BeCrTiB in Pmmn, no. 59 by DFT (r2SCAN) → total magnetic moment per atom 0.00 μB/atom
AlZrTaO6 in Fdd2 by DFT-PBE → volume 12.7 A^3/atom
Bi2GdO4F in I-4m2, no. 119 by DFT (r2SCAN) → theoretical bandgap 1.87 eV
PdTmGe in Imm2, no. 44 by DFT-PBE → volume 19.1 A^3/atom
PbTlCsBr6 in F-43m, no. 216 by DFT (r2SCAN) → formation energy per atom -1.03 eV per atom
Ca6Li7 in R-3m, no. 166 by r2SCAN+rVV10 → crystal density 1.18 g/cm3, energy relative to competing phases 19 meV per atom, cohesive energy 1.89 eV per atom, density of states at the Fermi level 0.78 per eV per atom
RhMn2Sr2Sb4 in P4mm, no. 99 by DFT (r2SCAN) → volume 25.9 A^3/atom
Pb2O4Te in C2/m, no. 12 by DFT-PBE → crystal density 6.92 g/cm3, energy relative to competing phases 46 meV per atom, cohesive energy 4.03 eV per atom
Mn2LaB2 in I4/mmm, no. 139 by DFT-PBE → formation energy per atom -0.26 eV per atom
Ir4DyGe2 in P42/mnm, no. 136 by DFT-PBE (remark: 4f moments left out) → total magnetic moment per atom 0.00 μB/atom
TaSnO2F3 in Cc, no. 9, ISPIN = 1 by r2SCAN+rVV10 → formation energy per atom -2.87 eV per atom
Pb2NaRbSe3 in C2, no. 5 by r2SCAN+rVV10 → crystal density 5.30 g/cm3, energy relative to competing phases 79 meV per atom, cohesive energy 3.19 eV per atom
Be4ZnO5 in Pna21, no. 33 by hybrid DFT (HSE06) → theoretical minimum direct band gap 6.86 eV, crystal density 3.94 g/cm3, energy relative to competing phases 41 meV per atom
Ir6Fe17Zr6 in Fm-3m, no. 225 by DFT (r2SCAN) → crystal density 10.09 g/cm3, energy relative to competing phases 105 meV per atom, cohesive energy 5.68 eV per atom, density of states at the Fermi level 0.51 per eV per atom
Rh4Zr3Ge4 in Immm, no. 71, wavelength: 633, thickness: 10 by DFT (r2SCAN) → chroma 3, solar absorptivity of a planar surface 46 %, daylight transmission through a film of thickness 10 nm 21 %, spectral bandwidth of optical hyperbolicity 0.00 eV
ZrVCl6 in P-31c by r2SCAN+U+rVV10 (remark: the magnetic order is undecided) → max. atomic moment 2.45 Bohr magnetons, saturation magnetic polarisation J_s 0.00 T, lowest energy among non-FM spin configurations, referenced to FM 0.0 meV per magnetic atom